First-principles data

r²SCAN gives a Si dangling bond (backed by two Si and one O) with Sb in place of the Si near the interface of La-doped HfO2/SiO2 on Si(001) (0.4 Å into the Si from interface 4, the lower (001) face of Si against SiO2) (remark: one site in one model; not checked against measurements) a passivation reaction energy (negative if exothermic) exchanging atoms with rhombohedral Sb and Si (Fermi level at mid-gap of Si) of -0.16 eV.